Calculated properties

Crystal, Symmetry, Case, Functional, Remark, Result, lab value
Ag2B2TeSe3, C2, -, r2SCAN, -, cell volume per atom 20.2 A^3/atom, -
Te (tellurium), P3_121, at 1.5 GPa, HSE06, -, calculated min. direct gap 0.600 eV, Te (P3121) at ambient pressure: band gap 0.33 eV (0 K)
FeMgF6, R-3, "+2.4% biaxial strain in the (0001) plane, other dimensions held", r2SCAN+rVV10, -, net magnetization 0.50 Bohr magnetons per atom, -
AlScYZn, F-43m, -, PBEsol, without LO-TO splitting, ω_max(Γ) 266 cm⁻¹, -
ordered Mg0.2Zn0.8Se, I-4m2, "-4.5% biaxial strain in the (001) plane, other dimensions held", vdW-DF2, -, E_strain 37.46 meV atom⁻¹; mean in-plane normal stress in the tension-positive convention -5.565 GPa, -
K2PtSe2, Immm, -, r2SCAN, -, "orientationally averaged electronic relative permittivity εr,∞ 5.505; isotropically averaged refractive index n(λ → ∞) 2.346", -
VP (vanadium phosphide), I4_1md, on the lattice of WP, PET-OMat-S (machine-learned potential), -, lowest zone-center optical phonon frequency (negative if imaginary) 191.4 cm⁻¹, -
OsNaF6, R-3, -, SevenNet-0 (machine-learned potential), -, ΔEf -2.01 eV/atom, -
ordered PbS0.25Te0.75, C2/m, -0.75% uniaxial strain along [010], r2SCAN, -, cell volume per atom 32.5 A^3/atom, -
MoTa5N6, P-62m, -, optB88-vdW, -, density of states within about 0.4 eV of the Fermi energy 0.258 states/eV per atom, -
InAl2NAs2, Cm, at 8 GPa, r2SCAN, -, lowest zone-center optical phonon frequency (negative if imaginary) 61.68 cm⁻¹, -
Cs2ZnCl2F3, Cmmm, -, HSE06, -, calculated band gap 0.00 eV, -